A nitrogen–copper defect pair (N$_{\mathrm{As}}$–Cu$_{\mathrm{Ga}}$) in zincblende GaAs (in its lowest form at each charge) was studied in HSE06 hybrid DFT (remark: the spin is unsure; a charge isn't stable at this strain), where its charge transition level ε(0/-1) relative to the VBM at +2% biaxial strain in the (001) plane, most favorable defect orientation equals -0.054 eV.